DFT results

Compound; Space group; System; Theory; Remark; Result
clean AlN(10-10) surface; -; Al atom (bonded to 2 C and Cl, and to N of the surface) of intact adsorbed AlMe2Cl, adsorbate coverage of 1.08 per nm²; r2SCAN ΔSCF on r2SCAN+rVV10 geometries; "its lab check passed, but had no case like this; at best metastable, as a reacted form is lower"; "Al 2p3/2 binding energy shift relative to the substrate peak 2.00 eV; initial-state contribution to the substrate-referenced aluminum 2p3/2 binding-energy shift 1.72 eV; final-state term of ΔEB(Al 2p3/2) relative to the substrate peak 0.28 eV"
amorphous indium zinc oxide with an atomic In:Zn ratio of 1:2; -; "In atom (neighbours O at 2.07, 2.12, 2.14, 2.19 and 2.24 Å; nearest metal Zn at 3.04 Å; 3.31 Å from the defect) at interstitial H (charge 0; as H on metal; nearest metals Zn at 1.7 Å, Zn at 1.8 Å, Zn at 2.5 Å, Zn at 3.1 Å and In at 3.3 Å)"; HSE06 on r2SCAN geometries; "a learned potential made the glass; the structure isn't a minimum in HSE06; this form is never the stable one in HSE06"; "s-orbital spin population in the atom's PAW sphere -0.003 electrons; on-site p spin magnetisation within the PAW radius -0.002 electrons; d-projected spin population within the atomic PAW sphere 0.000 electrons"
molecular O2 trapped interstitially in an amorphous In/Ga/Zn oxide, In:Ga:Zn = 1:1:2; -; void-adjacent site where it sits as triplet O2 in charge state 0, neither O bonded to a metal, EF at the CBM, relative to O2 gas; HSE06 (relaxed in HSE06); "a learned potential made the glass; not checked against measurements, and a related check on crystals missed; without dispersion; one site in one model"; charged-state formation energy (q = 0) 0.74 eV
α-Al2O3; R-3c; oxygen–oxygen defect pair (O(i)–O(i)), charge -1, spin 1/2, about C1 symmetry, nucleus: Al with 7 O at 1.89 to 2.17 Å, 1.91 Å from the atom with the most spin; DFT-HSE06; this charge is never the stable one; "²⁷Al nuclear quadrupole coupling constant (NQCC) 3.63 MHz; electric field gradient asymmetry parameter 0.58; Voronoi atomic spin population ρ -0.007 electrons; s-orbital spin population in the atom's PAW sphere -0.004 electrons; spin-up minus spin-down p occupation in the atom's PAW sphere -0.004 electrons"
low-density a-InGaZnO4 model with ρ = 4.75 g·cm⁻³; -; "O atom (bonded to 2 In and 2 Zn; 3.78 Å from the defect) at an O vacancy holding one H (charge +1; as H on metal; the missing O was bonded to 2 In and 1 Ga; nearest metals Ga at 1.8 Å, In at 2.3 Å, In at 2.4 Å, Ga at 3.3 Å and Zn at 3.4 Å)"; DFT-r2SCAN; "not checked against measurements; a learned potential made the glass; without the cell's charged background, about 0.2 eV higher per unit of positive charge; with the core hole its sign may differ"; "ΔEB(O 1s, initial state) with respect to the pristine-film O average -0.22 eV; ΔEB(O 1s, initial state) with respect to the same site in the defect-free cell 0.04 eV"
α-cristobalite SiO2(101) with 4.9 single silanols per nm²; -; "O atom (in C4H12NO3Si; bonded to 2 O) of the adsorbed product of the step O-SiMe2(NMe2)* + O3 → O-SiMe(NMe2)(CH2-OOOH)* (earlier: SiMe2(NMe2)2 binds at O-H and loses NMe2 as HNMe2), coverage 0.61 per nm²"; PBEsol ΔSCF on r2SCAN+rVV10 geometries; "not checked against measurements; the product may have lower forms; less sure, as electrons probably drifted into a level that the hole pulls down"; core-level O 1s binding-energy shift (relative to O bonded to 2 O in gaseous O3) -6.98 eV
reaction MoF6(g) + SiHCl3(g) → Mo(SiCl3)F5(g) + HF(g); -; -; ωB97X-D3(BJ); -; "bond length r(Mo–F) (reactant 1, reacting bond) 1.82 Å; MBO(Mo–F) for the reacting bond in the first reactant 0.97; Hirshfeld stockholder charge of the first reactant's molybdenum atom 1.15 e; H–Si bond length (reacting bond, second reactant) 1.47 Å; MBO(H–Si) for the reacting bond in the second reactant 0.94"
reaction Ru(C2H5)Cp(CO)2* → Ru(cyclo[CCHCHCHCH])(C2H5)(CO)2* + H* on Ru(0001) precovered with 5.0 C2H5 per nm²; -; 1.59 nm² of surface per periodic cell; RPBE//rev-vdW-DF2; "the layer rearranges into a higher form than its reference, and a lower one may exist; the search may have missed a lower arrangement of the layer; it binds differently on the clean surface"; ΔETS relative to the clean surface (gas-phase reference for both) 3.31 eV
amorphous indium gallium zinc oxide with an atomic ratio of In:Ga:Zn = 2:1:3; -; "O atom (bonded to 2 In and 1 Zn; 3.79 Å from the defect) at an O vacancy holding one H (charge +1; as H on metal; the missing O was bonded to 1 In, 2 Ga and 1 Zn; nearest metals Ga at 1.8 Å, Zn at 2.0 Å, Ga at 2.3 Å, In at 2.6 Å and In at 3.3 Å)"; HSE06 on r2SCAN geometries; "such values missed their lab check; a learned potential made the glass"; ¹⁷O C_Q -4.74 MHz
adsorbed CH2CN on Si-terminated TaSi2(10-12); -; -; rev-vdW-DF2; this method missed its lab check; formation energy taking CH4(g), NH3(g) and H2(g) as reference states 2.36 eV
gas-phase reaction Hf(CH3O)(MeCp)2(CH3) + C6H5OH → Hf(OC6H5)(CH3O)(MeCp)2 + CH4; -; "second reactant: a molecular model of a phenolic hydroxyl; surface modeled: an oxidised carbon mask, or a resist"; transition-state theory with Eckart tunneling on PW6B95-D3(BJ)//ωB97X-D3(BJ); not checked against measurements; "log₁₀ of the rate coefficient in cm³ molecule⁻¹ s⁻¹ at 100 °C in the high-pressure limit -20.3; log₁₀ of the rate coefficient in cm³ molecule⁻¹ s⁻¹ at 200 °C in the high-pressure limit -19.6; log₁₀ of the rate coefficient in cm³ molecule⁻¹ s⁻¹ at 300 °C in the high-pressure limit -19.0; log₁₀ of the rate coefficient in cm³ molecule⁻¹ s⁻¹ at 400 °C in the high-pressure limit -18.6"
the aqueous cleavage of the In-P bond of In(OH)2(H2O)-PH2 (a cluster model of InP) by H2SO4; -; 3 further explicit waters, etchant at 1 mol/L, its parts already together, a path on which the metal first binds the new group; LC-ωPBE-D3(BJ)/SMD//B3LYP-D4; "this method missed its lab check; the change with temperature is unreliable; the metal has fewer neighbors than in many solids, so may react far more easily than its film; the metal may hold too few waters; ωB97M-V's barriers on metals are below measured ones"; "log₁₀(k_TST/s⁻¹) per bond (80 °C, [preassociated etchant] = 1 M) 2.8; log₁₀(k_TST/s⁻¹) per bond (160 °C, [preassociated etchant] = 1 M) 4.9"